DFT results

Compound & System & Method & Remark & Result \\
\hline
Sb substituting for Si at the (114)[1-10] symmetric tilt grain boundary in C11b MoSi2 & most stable site, one solute atom per 0.81 nm² & DFT (r2SCAN) & - & r$_{min}$(Sb–Mo) measured from the solute 2.73 Å; r$_{min}$(Sb–Si) measured from the solute 2.79 Å; Bader charge of the Sb solute -0.06 e; Voronoi volume V$_{V}$ of solute Sb 17.9 Å^3 \\
Sb replacing Si at the coincidence heterointerface of the tetragonal polymorph of MoSi$_{2}$, (110) face, and the Ti-terminated (111) face of TiN & energetically preferred site, 0.71 nm² of interface per solute atom, 4:9 surface cells matched at 0.1°, mismatch strain of 0.9% and 0.6% taken up by TiN & DFT (r2SCAN) & an idealized interface, with no sites tried inside the TiN & r$_{min}$(Sb–Mo) measured from the solute 2.67 Å; r$_{min}$(Sb–Ti) measured from the solute 2.73 Å; r$_{min}$(Sb–Si) measured from the solute 2.74 Å; r$_{min}$(Sb–N) measured from the solute 3.47 Å; Bader charge of the Sb solute -0.46 e; Voronoi volume V$_{V}$ of solute Sb 15.5 Å^3 \\